Computed values

compound & space group & case & theory & remark & result \\
\hline
otherwise clean GaAs(001)-c(4×4)α & - & reaction C2H5* → H* + C2H4(g) (β-hydride elimination; the group's β H atom goes to a surface Ga atom that is two bonds from its site) at the two atoms of one dimer (Ga-C2H5 and bare As), for the centre dimer of a block in a cell of 1.28 nm² & r2SCAN+rVV10 & - & zero-point correction to the activation barrier -0.16 eV; ΔE$_{ZPE}$ of the reaction, with the products at infinite separation -0.19 eV \\
gas-phase ion-pair process e⁻ + TiF$_2$(OH) → TiF$_2$⁺ + OH⁻ + e⁻ & - & - & CCSD(T)//ωB97X-D3(BJ) & not checked against measurements & minimum energy thermochemically required for the reaction at 0 K 11.45 eV \\
amorphous In-Ga-Zn oxide (In:Ga:Zn = 1:1:4) & - & O atom (neighbours Ga at 1.85 Å (which has 4 O), Zn at 1.90 Å (4 O), Zn at 1.97 Å (4 O)), defect-free, quenched sample 2, 1 eV broadening, energy scale calibrated to ZnO's measured peak & r2SCAN with a full core hole & not checked against measurements; a learned potential made the glass & O K-edge σ$_{abs}$ at peak 1 of 2 1.49 Mb; absolute height of the 2nd of 2 peaks in the oxygen K-edge absorption spectrum 0.50 Mb \\
beta-silicon nitride & - & V$_{Si}$-C$_{Si}$ pair, charge 0, spin 1, about C1 symmetry, nucleus: N with 2 Si at 1.70 to 1.72 Å, with the most spin & HSE & the ground state is unsure & local p-channel spin population (PAW-sphere projection) 0.498 electrons \\
Bi adatom on a freestanding 1T-phase PtSe$_2$ monolayer & - & - & HSE & - & stable charge state at midgap Fermi level 0.00 e; highest stable charge state 1 e; most negative thermodynamically stable charge -1 e \\
Mo(110) surface with a 1/2 ML (2×1) oxygen overlayer in threefold sites & - & Ti atom (in Cl3Ti; bonded to 3 Cl, and to 2 O of the surface) of the adsorbed product of the step TiCl4 → TiCl3* + Cl*, surface coverage 0.89 nm⁻² & r2SCAN on r2SCAN+rVV10 geometries & the product may have lower forms & ground-state q$_{Bader}$(Ti) 1.95 e; Bader charge on Ti in the core-hole state, including the charge of the hole 1.59 e; adsorbate's uptake of Bader electrons in response to core ionisation (overstates the charge transfer) 1.24 \\
H adatom on clean ZrN(100) & - & coverage of 0.73 nm⁻² & RPBE & the program warned about an electronic state & shortest bond length between an H atom of the adsorbate and an Zr atom of the surface 1.95 angstrom \\
dissociative electron capture by gaseous HfF$_2$(NH$_3$) to form the HfF$_2$⁻ anion and neutral NH$_3$ & - & - & CCSD(T)//ωB97X-D3(BJ) & not checked against measurements; the spin-orbit correction may lower a closed shell slightly too much & minimum energy thermochemically required for the reaction at 0 K 0.08 eV \\
wurtzite aluminum nitride & P6$_3$mc, no. 186 & Si$_{Al}$, trigonal C_3v center, charge q = +1 & RPBE at r2SCAN's lattice & - & mean Si–N distance (defect Si to 4 N neighbours) 1.781 angstrom \\
a-InGaZnO$_4$ & - & In atom (bonded to 5 O; 3.59 Å from the defect) at interstitial H (charge -1; as H on metal; nearest metals Zn at 1.7 Å, In at 1.9 Å, Zn at 2.6 Å, Zn at 3.4 Å and Ga at 3.4 Å) & LAK on r2SCAN geometries & such values missed their lab check, which had only other elements; a learned potential made the glass; usually not the lowest form at this charge & nuclear quadrupole interaction constant C_Q(¹¹⁵In) 115 MHz \\
free-standing HfO$_2$ slab (parent phase: polar orthorhombic Pca21, orientation: (101), cation layers: 8) & - & polar axis: c, adsorbed H$_2$O: 3 per face, cell area: 36 Å² & one-shot HSE06 on r2SCAN+rVV10 orbitals and geometries & not checked against measurements; it may have no barrier to the lower form; sensitive to the arrangement of H; only metastable & ionisation potential shift relative to the clean slab (measured from the bulk valence band maximum, averaged over the two faces) -0.80 eV \\
a 2-atom Mo cluster on bare RuAl(110) & - & lowest form found, unreacted with the surface & GGA-PBEsol & the same calculation in r2SCAN+rVV10 missed its lab check & −E$_{form}$ per atom of the adsorbed cluster, relative to isolated adatoms (positive = stable) -0.03 eV; E_(N−1) + E$_1$ − E$_N$ (adsorbed clusters and isolated adatom) -0.05 eV; ΔE per atom relative to bulk metal 1.46 eV; E$_b$/n relative to isolated gas-phase atoms (positive = bound) 5.66 eV \\
EtOH adsorbed on hydroxylated bixbyite In2O3(111), with 3.4 bridging OH per nm² & - & adsorbed without dissociation, 0.56/nm² & r2SCAN+rVV10 & - & surface preparation energy (distortion to the adsorption geometry) 0.22 eV; energy cost of distorting the adsorbate from its free geometry to its adsorbed geometry 0.11 eV; interaction energy between the distorted adsorbate and distorted surface -1.63 eV; adsorption energy contribution from nonlocal vdW correlation -0.27 eV \\
Be–C pair (neutral atoms, isolated) & - & classical trajectories on the repulsive branch of the lowest potential curve found, C impinging on stationary Be, laboratory impact energy & scalar-relativistic r2SCAN & not checked against measurements & nuclear stopping cross-section S$_n$(E) at E = 233 eV 103 eV Å²; nuclear stopping cross-section S$_n$(E) at E = 700 eV 132 eV Å²; nuclear stopping cross-section S$_n$(E) at E = 2333 eV 148 eV Å²; nuclear stopping cross-section S$_n$(E) at E = 6998 eV 125 eV Å² \\
the aqueous cleavage of the Si-O bond of Si(OH)2F-OSi(OH)3 (a cluster model of SiO2) by H2SO4 & - & 3 further explicit waters, etchant at 1 mol/L, its parts already together, associative path & PBE0-D3(BJ)/SMD//B3LYP-D4 & this method missed its lab check & complexation free energy at 25 °C (reactant complex minus separated reactants) -0.6 kJ mol⁻¹; ΔG of the first intermediate (adduct) vs. separated reactants at 25 °C 45.2 kJ mol⁻¹; G$_{rel}$ of the 2nd TS (H transfer, 25 °C, reference: reactants at infinite separation) 69.3 kJ mol⁻¹; relative free energy at 25 °C of the adduct formed as the second intermediate, with the sum of the isolated reactants set to zero 69.6 kJ mol⁻¹; Gibbs free energy of TS3 (Si-O bond cleavage) relative to the separated reactants at 25 °C 70.9 kJ mol⁻¹; G$_{rel}$ of the product complex (25 °C, reference: infinitely separated reactants) 34.5 kJ mol⁻¹ \\
tetragonal (P42/nmc) ZrO2 with Er on 6.25% of the cation sites and compensating vacancies on 1.56% of the O sites & - & stress-free, one quasi-random Zr30Er2O63 cell & r2SCAN+rVV10 & - & mean Er charge state from Bader partitioning, positive for electron loss 2.23 e; mean Zr charge state from Bader partitioning, positive for electron loss 2.69 e; mean O charge state from Bader partitioning, positive for electron loss -1.35 e \\
bare Ru(0001) & - & ordered monolayer of the alkyne C20H38 (R-C≡CH → RCC* + ½ H2, R = octadecyl), 3.97 molecules per nm², 1 per cell & optB88-vdW on rev-vdW-DF2 geometries & not checked against measurements; noisy by about 0.05 eV & bare-surface work function Φ$_0$ 5.32 eV \\
dangling bond on a Ga atom back-bonded to two As and one O, near the interface between Al$_2$O$_3$ and GaAs(001) terminated by Ga & - & 0.8 Å into the GaAs from interface 1, the upper cation-terminated (001) face of GaAs against Al2O3, total charge 0, reaction: Ga-H + H′2 → Ga-H′ + HH′ & r2SCAN+rVV10 & one path at one site in one model; a doubtful saddle; no saddle lies above both ends; not checked against measurements & reverse barrier 1.02 eV \\
Si(110):H, one H on each top Si atom, after substituting Br for 4.8 H per nm² & - & surface area of 1.25 nm² per cell & HSE06//r2SCAN+rVV10 & r2SCAN+rVV10 missed its lab check on level shifts & highest occupied state of the slab's upper half relative to the vacuum level -5.81 eV; CBM of the slab's upper half vs. vacuum -4.20 eV \\
wurtzite-structure AlN containing 16.7 at.% magnesium and 16.7 at.% hafnium relative to total cations & - & (0001) thin film under 0% biaxial strain, one quasirandom Al$_{32}$Mg$_8$Hf$_8$N$_{48}$ supercell, monodomain state & DFT-LDA & the same calculation in r2SCAN+rVV10 missed its lab check & effective piezoelectric coefficient d$_{33}$,f of a clamped film along the film normal 11.96 pm/V \\
amorphous In-Ga-Zn-O (In:Ga:Zn = 3:1:2) & - & O atom (bonded to 2 In and 1 Ga at 1.81 to 2.14 Å), defect-free, melt-quenched sample 1 & LAK on r2SCAN geometries & such values missed their lab check; a learned potential made the glass & C_Q(¹⁷O) 4.45 MHz \\
rock-salt MgO with 1 Be for Mg in 16 formula units & - & (111) film clamped to the lattice of VN, space group Cm, pseudocubic axes a ≤ b ≤ c & PBEsol on r2SCAN+rVV10 geometries & not checked against measurements & mean Born dynamical charge of oxygen in the a direction -1.96 e; mean Born effective charge Z*$_{bb}$ of O -1.96 e; average dynamical effective charge of oxygen in the c direction -1.96 e \\
bare Pt(111) & - & reaction MoCl5 → MoCl4* + Cl* at a full inhibitor layer of acetylacetone (enol) (bound by Hacac → C5H7O2* + ½ H2; 2.4 per nm²), 1.67 nm² cell, gas at 10 Pa & transition-state theory on r2SCAN+rVV10 & not checked against measurements; a higher saddle may lie on the way; a surface atom is drawn up, over an unknown barrier; an unconfirmed saddle; the inhibitors move aside, over an unknown barrier; with estimated vibrations & base-10 logarithm of the Arrhenius A factor for reaction from the adsorbed precursor state in s⁻¹ at 400 °C 13.2; log10 of the surface reaction rate constant relative to the adsorbed state, k in s⁻¹, T = 400 °C -1.3 \\
SiHN(CH3)2 adsorbed on Ni/Si-terminated NiSi(111) & - & - & RPBE//rev-vdW-DF2 & the same calculation in rev-vdW-DF2 missed its lab check & energy of formation from CH$_4$(g), NH$_3$(g), SiH$_4$(g) and H$_2$(g) 1.56 eV \\
unsupported (101) nanosheet comprising 5 cationic layers of t-ZrO$_2$ (P42/nmc) & - & top and bottom surfaces each with 3 H$_2$O added per 45 Å², Miller indices of the 3.6 × 3.6 × 5.2 Å cell & r2SCAN+rVV10 & not checked against measurements & E − E$_{ref}$ (ref.: bulk monoclinic P21/c with isolated H$_2$O at 0 K) 75.1 meV per cation; relative energy of the parent bulk polymorph, referenced to bulk monoclinic P21/c 60.9 meV per cation \\
bare (100) face of TiN & - & HfCl4 adsorbed, A = 1.16 nm² per cell & RPBE//r2SCAN+rVV10 & not checked against measurements & adsorption energy for molecular (undissociated) adsorption, negative if favorable -1.36 eV \\
organosilicate glass (SiCOH) with one methyl group to each Si (modelled as Si22C22O33H66) & - & reaction Si-O + HF → Si-F + H-O of one molecule with one Si-O bond, at one 1.63 Å bond picked for a low transition state, with the attacked Si bonded to 3 O and 1 C, and the leaving O to 2 Si at an angle of 132° to the bond, at the transition state & r2SCAN+rVV10 & the glass is a bond-switching model; the highest of 2 saddles; a higher saddle may lie on the way & imaginary vibrational frequency with the remaining glass atoms frozen 251 cm-1; distance of the departing oxygen atom from the attacked silicon atom 1.77 angstrom; r(Si_attacked–F_molecule) 2.01 angstrom; separation between the incoming molecule's F and the transferred H 1.35 angstrom; distance of the transferred hydrogen atom from the leaving oxygen atom 1.06 angstrom \\
HfSiO$_4$ (amorphous) & - & one triplet O2 molecule, at the diffusion bottleneck of one model cell, within a ring of 4 hafnium, 2 silicon and 6 oxygen atoms, centred 1.99 Å from the nearest atom of the undistorted glass, with a closest contact of 2.45 Å between O and O & r2SCAN on r2SCAN+rVV10 geometries & not checked against measurements; a learned potential made the glass; the search can miss sites where the gas takes an electron or reacts & permeation energy barrier ΔE$_{perm}$ (top of the easiest pathway through the glass, with the free gas as zero) 1.21 eV; bottleneck energy of the easiest diffusion path through the glass, relative to the most stable site 1.36 eV \\
the gas-phase dissociative electron attachment e⁻ + BBr3(OMe2) → BBr2(OMe2)⁻ (as loosely held pieces) + Br & - & - & r2SCAN-D4//ωB97X-D3(BJ) & not checked against measurements & minimum energy thermochemically required for the reaction at 0 K 3.00 eV \\
reaction of OH⁻ with GeH(GeH$_3$)F-H (a germanium cluster model) in water that breaks the Ge–H bond & - & 3 added explicit waters, c(etchant) = 1 mol/L, along the associative path & ωB97M-V/C-PCM//B3LYP-D4 & this method missed its lab check; the change with temperature is unreliable; rough, as its top isn't a saddle; ωB97M-V's barriers for Ge and SiGe are far above those from measured etch rates & common logarithm of the transition-state theory (TST) rate per bond per second in 1 molar etchant at 80 °C -1.9 \\
Ta$_4$N$_3$ & I4/mmm, no. 139 & Al$_{i}$, chemically ordered alloy & PBEsol on r2SCAN geometries & not checked against measurements & E$_{sol}$(Al) vs. bulk Al 5.76 eV \\
gaseous TiClI & - & name: chloroiodotitanium & PBE0-D3(BJ)//ωB97X-D3(BJ) & the singlet is spin-contaminated, so the true gap is probably about twice this & ΔE$_{elec}$(singlet − triplet) 0.41 eV \\